First-principles data

rhombohedral Li4AuBr5 [R3m]; DFT-PBEsol (remark: doubtful); mean clamped-ion dielectric constant: 3.611; static refractive index n(0) averaged over directions: 1.900
monoclinic BaIn2O4 [P21/m]; DFT-PBEsol; mean clamped-ion dielectric constant: 4.339; static refractive index n(0) averaged over directions: 2.083
orthorhombic KCaClBr2 [Cmcm]; r2SCAN+D3(BJ); mean clamped-ion dielectric constant: 2.839; static refractive index n(0) averaged over directions: 1.685
tetragonal BeCdGeO4 [I-4]; DFT-r2SCAN; mean clamped-ion dielectric constant: 3.353; static refractive index n(0) averaged over directions: 1.831; birefringence (ne − no): -0.043
K2SrSnTe4 [I-42m]; DFT-PBEsol (remark: doubtful); mean clamped-ion dielectric constant: 7.390; static refractive index n(0) averaged over directions: 2.719
antiferroelectric potassium cyanide, +2.25% shear strain between [001] and [100]; DFT (LDA); mean clamped-ion dielectric constant: 2.112; static refractive index n(0) averaged over directions: 1.453; vs experimental value: unstrained KCN (Fm-3m): refractive index = 1.41 (single crystal, at 589 nm, 298 K)
monoclinic KTlAg4Nb2S8 [Pm]; DFT-PBEsol; mean clamped-ion dielectric constant: 5.591; static refractive index n(0) averaged over directions: 2.365
trigonal AgAlO2 (silver aluminum oxide) [P3m1]; EV93; mean clamped-ion dielectric constant: 5.247; static refractive index n(0) averaged over directions: 2.291; birefringence (ne − no): 0.159
trigonal Ba2Ca2O2SeTe [P3m1]; SOGGA; mean clamped-ion dielectric constant: 4.524; static refractive index n(0) averaged over directions: 2.127; birefringence (ne − no): -0.030
tetragonal Li2ClBr [P-4m2], at 0.5 GPa; DFT (LDA); mean clamped-ion dielectric constant: 2.737; static refractive index n(0) averaged over directions: 1.655; birefringence (ne − no): -0.002
rhombohedral RbBiOTe [R3m]; DFT-PBEsol (remark: doubtful: differences from other cells or methods may come from unequal k-meshes, smearings or other settings); mean clamped-ion dielectric constant: 10.26
monoclinic CdSnGeZnS4 [Pm]; DFT-PBEsol (remark: doubtful); mean clamped-ion dielectric constant: 10.52; static refractive index n(0) averaged over directions: 3.243
MgB2GeN4 [I-42m]; DFT (LDA); mean clamped-ion dielectric constant: 5.235; static refractive index n(0) averaged over directions: 2.288; birefringence (ne − no): 0.087
orthorhombic zirconium molybdate, +0.8% biaxial strain in the (001) plane; r2SCAN+D3(BJ)-ATM; mean clamped-ion dielectric constant: 3.436; static refractive index n(0) averaged over directions: 1.854
monoclinic Ga2PAs [Cm]; DFT-PBEsol (remark: doubtful); mean clamped-ion dielectric constant: 11.58; static refractive index n(0) averaged over directions: 3.403
orthorhombic NaLi2VS2Se2 [Cmm2]; DFT (LDA); mean clamped-ion dielectric constant: 3.145; static refractive index n(0) averaged over directions: 1.773
orthorhombic SnGe3C4 [Amm2]; SOGGA11; mean clamped-ion dielectric constant: 8.454; static refractive index n(0) averaged over directions: 2.908
monoclinic Cs2KNa3H4F2 [C2]; DFT-r2SCAN; mean clamped-ion dielectric constant: 2.562; static refractive index n(0) averaged over directions: 1.601
K2PbSeSO8 [R3m]; DFT-PBEsol; mean clamped-ion dielectric constant: 3.170; static refractive index n(0) averaged over directions: 1.780; birefringence (ne − no): -0.110
orthorhombic SrCaMgPSb [Cmc21]; DFT-PBEsol (remark: doubtful); mean clamped-ion dielectric constant: 9.475; static refractive index n(0) averaged over directions: 3.078
tetragonal NaLiSrSiO4 [I-4]; DFT (LDA); mean clamped-ion dielectric constant: 3.012; static refractive index n(0) averaged over directions: 1.736; birefringence (ne − no): 0.028
orthorhombic beryllium silicon nitride [Pna21], at 10 GPa; r2SCAN+D3(BJ)-ATM; mean clamped-ion dielectric constant: 4.246; static refractive index n(0) averaged over directions: 2.061
LiSb3O4F2 [Amm2]; AK13; mean clamped-ion dielectric constant: 3.646; static refractive index n(0) averaged over directions: 1.909
orthorhombic Pb3Hg3SeTe5 [Pmm2]; DFT-PBEsol (remark: doubtful); mean clamped-ion dielectric constant: 12.57; static refractive index n(0) averaged over directions: 3.545